Computed values

Mg2CdZn2Te5 [No. 119], electrons by HSE06 + spin-orbit coupling → highest power factor over relaxation time (with a coefficient of at least 100 microvolt per K, 600 K) 4.1 ×10¹⁰ W/(m K² s), highest power factor over relaxation time (with a coefficient of at least 100 microvolt per K, 900 K) 8.2 ×10¹⁰ W/(m K² s)
Sr3CaIr2O9 [No. 14], T = 600 K by r2SCAN → lattice thermal conductivity within one 100 nm grain (a) 1.3 W/(m K), lattice thermal conductivity within one 100 nm grain (b) 1.4 W/(m K), lattice thermal conductivity within one 100 nm grain (c) 1.5 W/(m K)
In2SnTe [No. 122] by HSE06 + spin-orbit coupling → undoped Seebeck coefficient (a, 300 K) -256 μV/K, undoped Seebeck coefficient (a, 600 K) -140 μV/K, undoped Seebeck coefficient (a, 900 K) -110 μV/K, undoped Seebeck coefficient (c, 300 K) -257 μV/K, undoped Seebeck coefficient (c, 600 K) -139 μV/K, undoped Seebeck coefficient (c, 900 K) -106 μV/K
BaY2ZnO5 [No. 62], holes by HSE06 + spin-orbit coupling → Seebeck coefficient at 900 K (doping 1e+18 per cm³) 716 μV/K, Seebeck coefficient at 900 K (doping 1e+19 per cm³) 517 μV/K, Seebeck coefficient at 900 K (doping 1e+20 per cm³) 320 μV/K, Seebeck coefficient at 900 K (doping 1e+21 per cm³) 129 μV/K
matlockite-type strontium fluorobromide, T = 300 K by r2SCAN → lattice thermal conductivity (a) 3.5 W/(m K), lattice thermal conductivity (b) 3.5 W/(m K), lattice thermal conductivity (c) 1.8 W/(m K)
Ag6SiF12 [No. 148] by r2SCAN → formation energy -1.82 eV/atom
ordered AlSb0.75As0.25 [No. 215], electrons by PBEsol on HSE06 bands + spin-orbit coupling → density of states mass of all valleys at 300 K 0.19 m_e, effective density of states at 300 K 0.20 ×10¹⁹ per cm³, modelled Seebeck coefficient at 1e18 per cm3 at 300 K -230 μV/K, modelled highest power factor at 300 K 22 μW/(cm K²), electronic permittivity 10.0, static permittivity 11.5
HgCdOSe [No. 29], holes by r2SCAN + spin-orbit coupling (remark: The undoped crystal's own electrons and holes change the coefficient by 10 μV/K or more up to 10²⁰ per cm³ at 300 K, up to 10²¹ at 600 K and up to 10²¹ at 900 K, and the second set's often at heavier doping and lower temperature too. Those values, of which some even have their sign reversed, hang on the overlap, and on giving electrons and holes the same relaxation time. r2SCAN can close a real gap. HSE06 gives these bands a gap of 0.16 eV) → Seebeck coefficient at 600 K (doping 1e+18 per cm³) -48 μV/K, Seebeck coefficient at 600 K (doping 1e+19 per cm³) -41 μV/K, Seebeck coefficient at 600 K (doping 1e+20 per cm³) 53 μV/K, Seebeck coefficient at 600 K (doping 1e+21 per cm³) 135 μV/K
Er2O2S (erbium oxysulfide) [No. 164] by r2SCAN → mean on site force constant (Er) 231 N/m, mean on site force constant (O) 186 N/m, mean on site force constant (S) 125 N/m
TlNdS2 [No. 166], T = 300 K by r2SCAN+rVV10 → frequency below which heat is carried in 100 nm grains (50%) 85 cm-1, frequency below which heat is carried in 100 nm grains (90%) 185 cm-1
La2O2(SeO3) [No. 7] by r2SCAN → electron Frohlich coupling 7.56, mean longitudinal polar phonon 46 meV
Ca5VO6 [No. 12] by r2SCAN+U → vibrational free energy (50 K) 57 meV/atom, vibrational free energy (100 K) 56 meV/atom, vibrational free energy (200 K) 48 meV/atom, vibrational free energy (298 K) 32 meV/atom, vibrational free energy (600 K) -55 meV/atom, vibrational free energy (1000 K) -228 meV/atom
triclinic dicalcium phosphate [No. 1], electrons by HSE06 + spin-orbit coupling → Seebeck coefficient at 300 K (doping 1e+18 per cm³) -407 μV/K, Seebeck coefficient at 300 K (doping 1e+19 per cm³) -216 μV/K, Seebeck coefficient at 300 K (doping 1e+20 per cm³) -71 μV/K
Ba2CaTeO6 [Fm-3m], holes by r2SCAN + spin-orbit coupling → Seebeck coefficient at 600 K (doping 1e+18 per cm³) 823 μV/K, Seebeck coefficient at 600 K (doping 1e+19 per cm³) 625 μV/K, Seebeck coefficient at 600 K (doping 1e+20 per cm³) 427 μV/K, Seebeck coefficient at 600 K (doping 1e+21 per cm³) 229 μV/K
BaSc2Si3O10 [P21/m], at 300 K by r2SCAN → median free path (heat carriers) 40 nm, median speed (heat carriers) 3.0 km/s, median lifetime (heat carriers) 13 ps
Mg2InSbN4 [No. 31] by r2SCAN + spin-orbit coupling → undoped Seebeck coefficient (a, 900 K) -736 μV/K, undoped Seebeck coefficient (b, 900 K) -768 μV/K, undoped Seebeck coefficient (c, 900 K) -711 μV/K